Simulation summary

Formula & Case & Method & Remark & Result \\
\hline
α-cristobalite SiO2(101) surface with 4.9 single silanols/nm² & etch step (*O)2HfF2 + HF(g) → (*O)HfF3 + *OH (HF breaking the Hf-O back bond; once the site has reacted with 1 HF; Hf in place of the reacting Si atom; the site also has a dative bond to *OH), A_cell = 1.63 nm² & HSE06-D3(BJ)//r²SCAN+rVV10 & the saddle covers only part of the step & calculated gap of the thin slab with its surface states (at the transition state) 7.73 eV \\
(0001) surface of β-Si3N4 terminated by Cl (6.0 nm⁻²) and NH (6.0 nm⁻²) & etch step (*N)2(*NH)SiCl + H2O(g) → (*N)2(*NH)Si(OH) + HCl(g) (H2O replacing Cl), A_cell = 1.50 nm² & HSE06-D3(BJ)//r²SCAN+rVV10 & one edge is a state of the slab's back & calculated gap of the thin slab with its surface states (before the step) 4.97 eV; highest occupied level of the slab (before the step, relative to vacuum) -7.06 eV; lowest unoccupied level of the slab (before the step, relative to vacuum) -2.09 eV; calculated gap of the thin slab with its surface states (at the transition state) 4.96 eV; calculated gap of the thin slab with its surface states (after the step, with any gaseous product gone) 5.01 eV; highest occupied level of the slab (after the step, with any gaseous product gone, relative to vacuum) -7.03 eV \\
Si(100)-(2×1), with one Cl on each dimer atom & etch step (*Ge)(*Si)(*SiCl)SiCl + HCl(g) → (*Ge)(*SiCl)SiCl2 + *SiH (HCl breaking the Si-Si back bond; Ge in place of one of the site's Si neighbours), 1.18 nm² cell & HSE06-D3(BJ)//r²SCAN+rVV10 & its k-points omit Γ, so the gap may be too wide & calculated gap of the thin slab with its surface states (before the step) 1.95 eV; highest occupied level of the slab (before the step, relative to vacuum) -6.51 eV; lowest unoccupied level of the slab (before the step, relative to vacuum) -4.56 eV; calculated gap of the thin slab with its surface states (at the transition state) 1.95 eV; calculated gap of the thin slab with its surface states (with the products adsorbed) 2.04 eV \\
adsorbate-free (0001) surface of alpha-phase Al2O3 & etch step F2(g) → F (on 1 Al) + F (on 1 O) (F2 breaking its F-F bond), A_cell = 1.37 nm² & HSE06-D3(BJ)//r²SCAN+rVV10 & - & calculated gap of the thin slab with its surface states (before the step) 6.16 eV; highest occupied level of the slab (before the step, relative to vacuum) -7.43 eV; lowest unoccupied level of the slab (before the step, relative to vacuum) -1.28 eV; calculated gap of the thin slab with its surface states (with the products adsorbed) 4.72 eV \\
H/Si0.5Ge0.5(100)-(2×1) at a coverage of one H on each dimer atom & etch step (*Ge)Si(OH)3 + H2O(g) → *GeH + Si(OH)4(g) (H2O breaking the last Si-Ge back bond; once the site has reacted with 2 H2O), scission of the 2.39 Å bond at the Si with starting bonds Si-O 1.63, 1.64, 1.64 Å and Si-Ge 2.39 Å, in-plane cell area 1.22 nm² & r²SCAN+rVV10 & its k-points omit Γ, so the gap may be too wide; one random arrangement of the alloy & calculated gap of the thin slab with its surface states (before the step) 1.75 eV; calculated gap of the thin slab with its surface states (at the transition state) 1.57 eV \\
Ge(100)-(2×1), with one Cl on each dimer atom & etch step (*Ge)2(*GeCl)GeCl + MeOH(g) → (*Ge)2(*GeCl)Ge(OCH3) + HCl(g) (MeOH replacing Cl), 1.28 nm² cell & HSE06-D3(BJ)//r²SCAN+rVV10 & its k-points omit Γ, so the gap may be too wide & calculated gap of the thin slab with its surface states (before the step) 1.69 eV; highest occupied level of the slab (before the step, relative to vacuum) -6.68 eV; lowest unoccupied level of the slab (before the step, relative to vacuum) -5.00 eV; calculated gap of the thin slab with its surface states (after the step, with any gaseous product gone) 1.69 eV; highest occupied level of the slab (after the step, with any gaseous product gone, relative to vacuum) -6.45 eV; lowest unoccupied level of the slab (after the step, with any gaseous product gone, relative to vacuum) -4.75 eV \\
clean Si(001)-2×1, calculated in a cell of four dimers & neutral C atom on Si's site, 1.18 nm² cell & HSE06-D3(BJ)//r²SCAN+rVV10 & its k-points omit Γ, so the gap may be too wide & calculated gap of the thin slab with its surface states (with C in the ninth atomic layer) 0.80 eV; highest occupied level of the slab (with C in the ninth atomic layer, relative to vacuum) -5.48 eV; lowest unoccupied level of the slab (with C in the ninth atomic layer, relative to vacuum) -4.67 eV \\
bare wurtzite ZnO(10-10) & etch step COF2(g) → COF (on 1 O and 1 Zn) + F (on 2 Zn) (COF2 breaking its C-F bond), 1.34 nm² cell & HSE06-D3(BJ)//r²SCAN+rVV10 & - & calculated gap of the thin slab with its surface states (before the step) 2.51 eV; highest occupied level of the slab (before the step, relative to vacuum) -6.72 eV; lowest unoccupied level of the slab (before the step, relative to vacuum) -4.21 eV; calculated gap of the thin slab with its surface states (with the products adsorbed) 2.55 eV \\
bare AlN(10-10) & etch step *NH + HBr(g) → Br (on 1 Al) + *NH-H (HBr splitting its H-Br bond; once the site has reacted with 1 HBr), 0.93 nm² cell & r²SCAN+rVV10 & - & calculated gap of the thin slab with its surface states (before the step) 2.97 eV; calculated gap of the thin slab with its surface states (at the transition state) 2.86 eV; calculated gap of the thin slab with its surface states (with the products adsorbed) 3.21 eV \\
fluorinated monoclinic ZrO2(-111), with 18.0 F per nm² & etch step *ZrF4 + HCl(g) → *ZrF4-Cl + H (on 1 O) (HCl splitting its H-Cl bond), at a site with one Zr that starts bonded to O at 1.97, O at 1.99, O at 2.24, F at 2.02, F at 2.07, F at 2.16 and F at 2.36 Å, 1.33 nm² cell & HSE06-D3(BJ)//r²SCAN+rVV10 & the saddle may be that of another motion; the surface is metastable, as it has a lower form & calculated gap of the thin slab with its surface states (at the transition state) 4.61 eV \\